DFT results

[HSE] AlSiP [Imm2]: formation energy = -0.4 eV/atom
[r²SCAN] PbHgBa [P6_3/mmc]: formation energy = -0.6 eV/atom
[r²SCAN] Ti2AlN3 [I4/mmm]: formation energy = -1.7 eV/atom
[r²SCAN] Ti5Sr4P2O9 [P4/mbm]: formation energy = -2.9 eV/atom
[r2SCAN+rVV10] Cs3BAs2 [P21/c]: formation energy = -0.5 eV/atom
[r²SCAN] CaZnSe2O6 [P2_1/c]: formation energy = -1.6 eV/atom
[r²SCAN] Au2Pd [I4_1/amd]: formation energy = -0.1 eV/atom
[r2SCAN+rVV10] KB3O5 [C2]: formation energy = -2.6 eV/atom [measured: K2B6O10 (phase not stated): formation enthalpy = -1107.4 kcal/mol (polycrystal, 298 K, solution calorimetry)]
[r²SCAN] CdK2Ge2F12 [R3m]: formation energy = -2.8 eV/atom
[r2SCAN+rVV10] NH4Na2I3 [Cm]: formation energy = -0.9 eV/atom
[r²SCAN] Ir7Sc [Fm-3m]: formation energy = -0.4 eV/atom
[r2SCAN+rVV10] GaCr2Y [Fm-3m]: formation energy = -0.2 eV/atom